Compound & Symmetry & System & Method & Remark & Result \\
\hline
Mg$_3$STe$_2$ & P$\bar{3}$m1 & (10$\bar{1}$0) biaxial strain, ε = +2% & r²SCAN & - & strain energy per atom 6.455 meV per atom; mean in-plane stress σ$_∥$ (positive = tensile) 2.146 GPa \\
Ni5AuSn6 & R-3 & -1.5% biaxial strain in the (0001) plane & SevenNet-l3i5 (machine-learned potential) & - & strain energy per atom 3.963 meV per atom; mean in-plane stress σ$_∥$ (positive = tensile) -2.288 GPa \\
ZrRu2Si & Fm-3m & -2% uniaxial strain along [001] & PET-MAD-S 1.6 (machine-learned potential) & - & strain energy per atom 8.094 meV per atom; tension-positive uniaxial stress -8.867 GPa \\
tungsten tin oxide (WSnO$_4$) & Pnna & (100) biaxial strain, ε = +0.75% & GGA-PBEsol & - & strain energy per atom 0.838 meV per atom; mean in-plane stress σ$_∥$ (positive = tensile) 1.279 GPa \\
silver copper gallium oxide (AgCuGa$_2$O$_4$) & P$\bar{6}$m2 & (0001) biaxial strain, ε = -3.6% & r²SCAN & - & strain energy per atom 32.33 meV per atom; mean in-plane stress σ$_∥$ (positive = tensile) -13.50 GPa \\
Mg2Si & Fm-3m & +4.5% shear strain between [001] and [110] & LAK & - & strain energy per atom 7.309 meV per atom; shearing stress (τ) 2.475 GPa \\
periclase (MgO) & - & uniaxially strained by +2% along [001], zero transverse strain & rigid-ion Morse (force field) & - & strain energy per atom 3.211 meV per atom; tension-positive uniaxial stress 5.165 GPa \\
MnPt5 & Cmmm & +2% biaxial strain in the (010) plane, other dimensions held & PET-OMat-S (machine-learned potential) & - & strain energy per atom 16.50 meV per atom; mean in-plane stress σ$_∥$ (positive = tensile) 8.177 GPa \\
Ti2AlN & P63/mmc & +1% uniaxial strain along [1-100] & MACE-MPA-0 (machine-learned potential) & - & strain energy per atom 1.078 meV per atom; tension-positive uniaxial stress 2.614 GPa \\
BaZnTe2O7 & #40 & -2% (001) biaxial strain & MACE-MPA-0 (machine-learned potential) & - & strain energy per atom 6.238 meV per atom; mean in-plane stress σ$_∥$ (positive = tensile) -3.448 GPa \\
3R-WS2 & R3m & +0.5% uniaxial strain along [11-20] & GFN1-xTB (tight binding) & doubtful: it relaxed to a cell whose proportions differ from the given one's by over 8% & strain energy per atom 0.260 meV per atom; tension-positive uniaxial stress 0.958 GPa \\
cadmium zinc telluride (Cd$_2$Zn$_3$Te$_5$) & I$\bar{4}$m2 & sheared by +2.4% between the [100] and [001] axes & MACE-MPA-0 (machine-learned potential) & - & strain energy per atom 1.291 meV per atom; shearing stress (τ) 0.531 GPa \\
fluorite CaF$_2$ & - & sheared by +2.25% between the [110] and [001] axes & SCAN & - & strain energy per atom 0.708 meV per atom; shearing stress (τ) 0.736 GPa \\
Cs2ThBr5I & I4mm & +1.6% uniaxial strain along [100] & r²SCAN & - & strain energy per atom 0.417 meV per atom; tension-positive uniaxial stress 0.189 GPa \\
AlB2-type YSi$_2$ & - & +1.6% [0001] uniaxial strain & SOGGA & doubtful & strain energy per atom 2.013 meV per atom \\
MgGeN2 & P3m1 & -2% uniaxial strain along [0001] & AM05 & - & strain energy per atom 3.926 meV per atom; tension-positive uniaxial stress -5.036 GPa \\
Al$_4$CO$_4$ & Cmc2$_1$ & (001) biaxial strain, ε = -0.5% & PET-OMAD-S+D3(BJ) (machine-learned potential) & - & strain energy per atom 0.437 meV per atom; mean in-plane stress σ$_∥$ (positive = tensile) -1.120 GPa \\
AlGe$_2$Sb & I$\bar{4}$2d & +1.6% equibiaxial strain in (001), other strain components zero & LAK & - & strain energy per atom 5.434 meV per atom; mean in-plane stress σ$_∥$ (positive = tensile) 1.887 GPa \\
indium oxide (In$_2$O$_3$) & Pbcn & (001) biaxial strain, ε = +3% & GGA-PBEsol & - & strain energy per atom 18.71 meV per atom; mean in-plane stress σ$_∥$ (positive = tensile) 7.829 GPa \\
Ga$_2$GeTe & I$\bar{4}$2d & +3% equibiaxial strain in (001), other strain components zero & GGA-PBEsol & - & strain energy per atom 15.84 meV per atom; mean in-plane stress σ$_∥$ (positive = tensile) 2.987 GPa \\
zinc gallium selenide (Zn$_3$Ga$_2$Se$_6$) & R3 & uniaxially strained by +2% along [0001], zero transverse strain & PET-OMAD-S (machine-learned potential) & - & strain energy per atom 2.890 meV per atom; tension-positive uniaxial stress 1.929 GPa \\
Ag2Al2Se3Te & C2 & -3% biaxial strain in the (001) plane, other dimensions held & PET-OMAD-S (machine-learned potential) & - & strain energy per atom 18.11 meV per atom; mean in-plane stress σ$_∥$ (positive = tensile) -3.984 GPa \\
ReIr$_5$ intermetallic & Cmmm & (001) biaxial strain, ε = +3% & PET-OMAD-S (machine-learned potential) & - & strain energy per atom 48.02 meV per atom; mean in-plane stress σ$_∥$ (positive = tensile) 17.23 GPa \\
Be4Te3Se & Amm2 & +3% biaxial strain in the (010) plane, other dimensions held & GFN1-xTB (tight binding) & - & strain energy per atom 21.98 meV per atom; mean in-plane stress σ$_∥$ (positive = tensile) 5.138 GPa \\
RuAl$_2$ intermetallic & I4/mmm & uniaxially strained by +2.25% along [001], zero transverse strain & r²SCAN & - & strain energy per atom 5.962 meV per atom; tension-positive uniaxial stress 5.968 GPa \\
magnesium zinc oxide (MgZnO$_2$) & I4$_1$/amd & -2.25% equibiaxial strain in (001), other strain components zero & GGA-PBEsol & - & strain energy per atom 14.27 meV per atom; mean in-plane stress σ$_∥$ (positive = tensile) -10.27 GPa \\
Zn$_3$Hg$_2$Se$_4$Te & R3m & (0001) biaxial strain, ε = +1% & r²SCAN & - & strain energy per atom 1.574 meV per atom; mean in-plane stress σ$_∥$ (positive = tensile) 0.941 GPa \\
Ru$_2$SrS$_4$O$_2$ & C2 & +2% equibiaxial strain in (001), other strain components zero & MACE-MPA-0 (machine-learned potential) & doubtful: it relaxed to a cell whose proportions differ from the given one's by over 8% & strain energy per atom 3.410 meV per atom; mean in-plane stress σ$_∥$ (positive = tensile) 1.456 GPa \\
TlSbF$_6$ & R$\bar{3}$m & sheared by +4.5% between the [1$\bar{1}$00] and [11$\bar{2}$0] axes & r²SCAN & - & strain energy per atom 1.101 meV per atom; shearing stress (τ) 0.477 GPa \\
Ga$_2$NP & R3m & (0001) biaxial strain, ε = -3% & LDA & - & strain energy per atom 21.92 meV per atom; mean in-plane stress σ$_∥$ (positive = tensile) -7.966 GPa \\
K$_3$GeSe$_3$ & C2/m & (010) biaxial strain, ε = -2.4% & LDA & - & strain energy per atom 5.689 meV per atom; mean in-plane stress σ$_∥$ (positive = tensile) -1.376 GPa \\
barium palladium oxide (BaPdO$_3$) & P6$_3$mc & uniaxially strained by +2.4% along [11$\bar{2}$0], zero transverse strain & BLYP & - & strain energy per atom 2.754 meV per atom; tension-positive uniaxial stress 2.170 GPa \\